First-principles data

formula	space group	system	method	remark	result	expt.
Ca₃NiSn₃	C2/m, #12	-	LDA	-	K_0 57 GPa	-
Sr₃Cu₂O₄Cl₂	I4/mmm, #139	-	r2SCANh	-	mean atomic volume 16 A^3/atom	-
LaMnFeSi₂	P4/nmm, #129	-	r²SCAN	-	G 69 GPa; elastic modulus 166 GPa	-
BaErAl₃SiO₃N₄	P6₃mc, #186	-	r2SCANh	4f moments left out	magnetic moment per atom 0.0 μB/atom	-
PdInSn₂ (2 1 0) surface	P4/mmm, #123	-	r2SCAN+rVV10	perhaps lowered by a distortion	E_surf 0.2 J/m²	-
Mg₂SeS (1 1 2) surface	P4̄m2, #115	-	r²SCAN	-	E_surf 0.6 J/m²	-
SmRu₂Si₂	I4/mmm, #139	-	r²SCAN	-	heat of formation -1.0 eV atom⁻¹	-
BaUO₄ (barium monouranate)	Pbcm, #57	-	r²SCAN	-	ρ_calc 7.49 g/cm³; E_compound − E_competing phases -70 meV/atom; atomization energy per atom 6.59 eV atom⁻¹	density 7.56 g/cm³ (orthorhombic, 298 K)
CaY₃Pt₂	Pmc2₁, #26	-	the Boltzmann equation for a metal (r2SCAN, scaled by Ziman's formula, with PBEsol's spin-orbit correction)	-	phonon-limited resistivity at 77 K from the Ziman formula (r2SCAN, including any spin-orbit correction) 52.41 μΩ·cm	-
Cs2RuO4	Pnma	-	r²SCAN	-	highest magnetic moment on any atom 0.79 Bohr magnetons; saturation magnetic polarisation J_s 0.00 T; energy of the lowest non-ferromagnetic order relative to the ferromagnetic state -2 meV per magnetic atom	-
HoFe₂B₂	I4/mmm, #139	-	r2SCAN+DMFT at 600 K with a fixed double counting, paramagnetic, from the conductivity under 0.5 eV	-	plasma energy from the DMFT conductivity integrated up to 0.5 eV 4.05 eV	-
Tb3Sb2Te	C2/c	(10-1) surface	r2SCAN+rVV10	-	E_surf 0.7 J/m²	-